First-principles data

Compound & Case & Functional & Remark & Initial-state In 1s core-level binding energy shift relative to the In average in the defect-free film [eV] & Initial-state In 1s core-level binding energy shift relative to the same atom in the defect-free structure [eV] \\
\hline
In-Ga-O in the amorphous phase (In:Ga at. ratio 2:1) & In atom (bonded to 6 O; 2.77 Å from the defect) at interstitial H (charge -1; as a hydroxyl; nearest metals Ga at 2.3 Å, Ga at 2.4 Å, In at 2.6 Å, In at 2.8 Å and Ga at 3.0 Å) & DFT-r2SCAN & not checked against measurements; a learned potential made the glass; it may ionize in a larger cell; metals trap two of the electrons, and in HSE06 such forms are almost never as stable as charge +1; includes a lasting rearrangement of the glass; without the cell's charged background, about 0.2 eV higher per unit of positive charge; with the core hole its sign may differ & -0.01 & 0.23 \\
a-InGaZnO (In:Ga:Zn = 2:3:1) & In atom (bonded to 6 O; 3.87 Å from the defect) (the higher in shift of 2 such) at an O vacancy with one H 5.5 Å away (charge +1; as H on metal; the missing O was bonded to 1 In and 2 Ga; the metals nearest to the vacant site are Ga at 1.8 Å, Ga at 2.1 Å, In at 2.3 Å, Ga at 2.8 Å and Ga at 3.3 Å) & DFT-r2SCAN & not checked against measurements; a learned potential made the glass; without the cell's charged background, about 0.2 eV higher per unit of positive charge; with the core hole its sign may differ & 0.56 & 0.25 \\
a-InGaZnO (In:Ga:Zn = 10:1:1) & In atom (bonded to 5 O; 3.66 Å from the defect) at an O vacancy (charge 0; the missing O was bonded to 3 In; nearest metals In at 2.1 Å, In at 2.2 Å, In at 2.8 Å, In at 3.6 Å and In at 3.6 Å) & DFT-r2SCAN & not checked against measurements; a learned potential made the glass; it may ionize in a larger cell; includes a lasting rearrangement of the glass; with the core hole its sign may differ & 0.23 & 0.12 \\
a-InGaZnO (In:Ga:Zn = 5:1:6) & In atom (bonded to 5 O; to 6 O without the defect; 2.40 Å from the defect) at an O vacancy (charge +2; the missing O was bonded to 3 In; nearest metals In at 2.1 Å, In at 2.3 Å, In at 2.4 Å, In at 3.0 Å and In at 3.2 Å) & DFT-r2SCAN & not checked against measurements; a learned potential made the glass; without the cell's charged background, about 0.2 eV higher per unit of positive charge; with the core hole its sign may differ & 0.40 & 0.77 \\
In-Zn-O in the amorphous phase (In:Zn at. ratio 2:1) & In atom (bonded to 5 O; 3.83 Å from the defect) at an O vacancy holding one H (charge +1; as H on metal; the missing O was bonded to 3 In; nearest metals In at 1.7 Å, In at 2.0 Å, In at 3.3 Å, Zn at 3.5 Å and In at 3.6 Å) & DFT-r2SCAN & not checked against measurements; a learned potential made the glass; includes a lasting rearrangement of the glass; without the cell's charged background, about 0.2 eV higher per unit of positive charge; with the core hole its sign may differ & 0.22 & -0.07 \\
amorphous In-Zn oxide (In:Zn = 5:1) & In atom (bonded to 5 O; 3.76 Å from the defect) at an O vacancy (charge 0; the missing O was bonded to 3 In; nearest metals In at 1.7 Å, In at 1.8 Å, In at 2.1 Å, In at 3.5 Å and In at 3.8 Å) & DFT-r2SCAN & not checked against measurements; a learned potential made the glass; it may ionize in a larger cell; with the core hole its sign may differ & 0.09 & -0.02 \\
In$_2$O$_3$ in the amorphous state & In atom (bonded to 5 O; 2.77 Å from the defect) at an O vacancy holding two H (charge +2; as one H on metal and a hydroxyl; the missing O was bonded to 4 In; nearest metals In at 2.1 Å, In at 2.1 Å, In at 2.4 Å, In at 2.6 Å and In at 3.5 Å) & DFT-r2SCAN & not checked against measurements; a learned potential made the glass; without the cell's charged background, about 0.2 eV higher per unit of positive charge; with the core hole its sign may differ & 0.81 & 0.46 \\
a-InGaZnO (In:Ga:Zn = 3:2:1) & In atom (bonded to 6 O; 3.77 Å from the defect) at an O vacancy holding one H (charge -1; as H on metal; the missing O was bonded to 1 In, 1 Ga and 2 Zn; nearest metals Ga at 1.8 Å, Zn at 1.8 Å, In at 2.4 Å, Zn at 2.4 Å and Ga at 2.6 Å) & DFT-r2SCAN & not checked against measurements; a learned potential made the glass; it may ionize in a larger cell; metals trap two of the electrons, and in HSE06 such forms are almost never as stable as charge +1; without the cell's charged background, about 0.2 eV higher per unit of positive charge; with the core hole its sign may differ & 0.17 & -0.16 \\
In-Ga-O in the amorphous phase (In:Ga at. ratio 1:5) & In atom (with a share of the trapped electrons; neighbours O at 2.17, 2.21, 2.24, 2.32 and 2.33 Å; nearest metal Ga at 2.66 Å; 1.94 Å from the defect) at an O vacancy holding one H (charge -1; as H on metal; the missing O was bonded to 1 In and 2 Ga; nearest metals Ga at 1.7 Å, In at 1.9 Å, Ga at 2.1 Å, Ga at 3.1 Å and Ga at 3.6 Å) & DFT-r2SCAN & not checked against measurements; a learned potential made the glass; metals trap two of the electrons, and in HSE06 such forms are almost never as stable as charge +1; without the cell's charged background, about 0.2 eV higher per unit of positive charge; with the core hole its sign may differ & 0.05 & -0.10 \\